Simulation summary

CoTa<sub>2</sub>P (Amm2) by r2SCAN → mean Bader charge on tantalum atoms 1.16 e, mean Bader charge on cobalt atoms -0.85 e, mean Bader charge on phosphorus atoms -1.48 e
PtPdY<sub>2</sub> (P2<sub>1</sub>/m) by r2SCAN → average volume per atom 22.2 Å³/atom
Cu<sub>9</sub>YLa<sub>2</sub> (R-3m) by r2SCAN → unscreened plasma energy of the conduction electrons 3.13 eV, minimum principal-axis bare plasma energy ħω_p,min 2.44 eV, lowest-energy plasmon 12.09 eV, quasi-static Q<sub>LSPR</sub> (−ε<sub>1</sub>/ε<sub>2</sub>) at 633 nm 0.62, α<sub>s</sub> (opaque sample) 33 %, daylight transmittance of a 10 nm film 27 %
Al<sub>3</sub>IrY<sub>4</sub> (Pmm2), 193Ir Mössbauer effect by r2SCAN → isomer shift (IS) at the Ir site relative to Ir metal 1.77 mm/s
Ba2CoReO6 (Fm-3m) by r²SCAN+U → K/G 2.23, longitudinal speed of sound 5.41 km s⁻¹, transverse elastic wave velocity v<sub>t</sub> 2.87 km s⁻¹, Debye velocity 3.20 km s⁻¹, Debye temperature 403 K, minimum lattice thermal conductivity κ<sub>min</sub> 1.1 W/mK
NaPr2IrO6 (P21/c) by r2SCAN → C<sub>44</sub> 68.4 GPa, C<sub>55</sub> 46.6 GPa, C<sub>66</sub> 69.3 GPa, C<sub>15</sub> 5.4 GPa, C<sub>25</sub> -7.7 GPa, C<sub>35</sub> 8.1 GPa
SrAg3Zn2 (Cmcm) by r2SCAN → imaginary part of the dielectric constant due to interband transitions at 0.5 eV 74, imaginary part of the dielectric constant due to interband transitions at 0.75 eV 44, imaginary part of the dielectric constant due to interband transitions at 1 eV 38, imaginary part of the dielectric constant due to interband transitions at 1.25 eV 34, imaginary part of the dielectric constant due to interband transitions at 1.5 eV 27, imaginary part of the dielectric constant due to interband transitions at 2 eV 14
Sn<sub>3</sub>BaTe<sub>4</sub> (Cmmm) by r²SCAN+rVV10 shifted to the HSE06 gap → static index of refraction (electronic only) 4.56, electronic contribution to the dielectric constant 20.8, real part of the complex refractive index at 589 nm 4.87, Δn (long-wavelength limit) 0.154, optical birefringence at 589 nm 0.840, direct absorption edge (α = 1 μm⁻¹) 0.83 eV
Sn<sub>4</sub>Sr<sub>3</sub>BaO<sub>12</sub> (Pm) by r2SCAN → V<sub>zz</sub> at the Ba nucleus -4.91 ×10²¹ V/m², barium electric field gradient (EFG) asymmetry parameter 0.21, Ba NQCC (absolute value) 28.0 MHz, highest nuclear quadrupole resonance frequency of barium 14.1 MHz
Ca2(AsO4)Cl (Pbcm) by HSE06 → calculated minimum direct band gap 5.78 eV, bandgap calculated with spin–orbit coupling (SOC) 5.78 eV
Al<sub>5</sub>Zn<sub>2</sub>Sc<sub>4</sub> (P2/m) by r2SCAN → ΔH<sub>f</sub> -0.41 eV atom⁻¹
Ta3Ru4Zn (Pmmm) by r2SCAN → net magnetic moment μ 0.02 μB per atom
GaAuCu<sub>2</sub> (I-4m2) by r2SCAN → Cu 3d orbital occupancy per atom 9.8, normalized first moment of the occupied Cu 3d projected density of states about E<sub>F</sub> -3.04 eV, Au 5d orbital occupancy per atom 9.6, normalized first moment of the occupied Au 5d projected density of states about E<sub>F</sub> -5.54 eV, Ga 4s orbital occupancy per atom 1.4, normalized first moment of the occupied Ga 4s projected density of states about E<sub>F</sub> -7.12 eV
LaYO<sub>4</sub> (Cm) by r2SCAN → C<sub>46</sub> 13.1 GPa
Y<sub>3</sub>LaS<sub>4</sub> (Pm-3m) by r2SCAN → C<sub>11</sub> 228 GPa, C<sub>12</sub> 27.9 GPa, C<sub>44</sub> 24.4 GPa
LaMgIr (Pnma) by r2SCAN → mean Bader charge on lanthanum atoms 1.33 e, mean Bader charge on magnesium atoms 1.44 e, mean Bader charge on iridium atoms -2.77 e
C<sub>13</sub>H<sub>13</sub>O<sub>5</sub>PW (P-1) by r²SCAN+rVV10 → H–C nearest-neighbor distance 1.08 Å, C–O nearest-neighbor distance 1.15 Å, C–P nearest-neighbor distance 1.82 Å, W–C nearest-neighbor distance 1.98 Å
Rb3LaPu2O9 (P3m1) by r2SCAN → Pu–O nearest-neighbor distance 1.98 Å, La–O nearest-neighbor distance 2.34 Å, Rb–O nearest-neighbor distance 3.06 Å
chromium(III) fluoride (CrF<sub>3</sub>) (P4/mbm) by r²SCAN+U → hydrostatic pressure coefficient of the energy gap 16.5 meV/GPa, calculated band gap volume deformation potential -1.20 eV, calculated rate of change of the minimum vertical gap with the natural logarithm of volume -1.20 eV, volume scaling exponent of the magnetic moment 0.06, bulk modulus of elasticity 72.8 GPa; vs experiment: CrF3 (R-3c): bulk modulus 29.2 GPa
ordered In<sub>0.875</sub>Ga<sub>0.125</sub>P (F-43m) by r²SCAN+SOC → VB split-off energy 0.095 eV, valence-band spin-splitting energy 0.00 meV, SOC-induced conduction-band spin splitting 0.00 meV
Ti<sub>2</sub>CrS<sub>4</sub> (C2/m) by r2SCAN → C<sub>44</sub> 46.5 GPa, C<sub>55</sub> 40.0 GPa, C<sub>66</sub> 65.5 GPa, C<sub>15</sub> -10.2 GPa, C<sub>25</sub> -3.8 GPa, C<sub>35</sub> -5.5 GPa
Ho<sub>4</sub>Ba<sub>3</sub>O<sub>9</sub> (R32) by r2SCAN → average electron effective mass 0.87 m₀
Ag<sub>2</sub>CuMg<sub>5</sub> (Pbam) by r2SCAN → colour parameter L* 93, CIE a* 0.00, CIELAB b* 2, metric chroma C*<sub>ab</sub> 2
Sn<sub>4</sub>Ag<sub>4</sub>Sr<sub>3</sub> (Immm) by r2SCAN → C<sub>abs</sub>/V of a small sphere in water (400–700 nm) 15 μm²/μm³, C<sub>abs</sub>/V of a small sphere in water (700–1350 nm) 11 μm²/μm³